First-principles data

β-Ga2O3, sulfur–sulfur defect pair (S_O–S_O), charge +1, spin 1/2, on the O site with 3 Ga at a mean 1.91 Å and the O site with 3 Ga at a mean 1.91 Å, about Ci symmetry, nucleus: Ga with 5 O at 1.93 to 2.09 Å and 1 S at 2.36 Å, 2.36 Å from the atom with the most spin, mean of 2 alike | r2SCAN on HSE06 geometries (remark: this charge is never the stable one; the isotropic part lacks core polarization; in a test radical the isotropic part was over 25% off the all-electron value) | isotropic hf interaction constant a of ⁶⁹Ga: 206 MHz | ⁶⁹Ga anisotropic hyperfine parameter b (A∥ = a + 2b): 15.7 MHz
wurtzite GaN [P63mc], Fe on Ga's site next to interstitial Be, charge +1, spin 2, about Cs symmetry, nucleus: Ga with 4 N at 1.92 to 1.96 Å, 3.15 Å from the atom with the most spin, mean of 2 alike | HSE06 hybrid DFT (remark: the isotropic part lacks core polarization) | isotropic hf interaction constant a of ⁶⁹Ga: 11.2 MHz | ⁶⁹Ga anisotropic hyperfine parameter b (A∥ = a + 2b): 1.14 MHz
GaAs, boron–oxygen defect pair (B_Ga–O_As), charge 0, spin 1/2, about C3v symmetry, nucleus: Ga with 4 As at 2.45 to 2.47 Å, 3.61 Å from the atom with the most spin, mean of 3 alike | DD-PBE0 on HSE06 geometries (remark: this charge is never the stable one; the isotropic part lacks core polarization) | isotropic hf interaction constant a of ⁶⁹Ga: 294 MHz | ⁶⁹Ga anisotropic hyperfine parameter b (A∥ = a + 2b): 7.59 MHz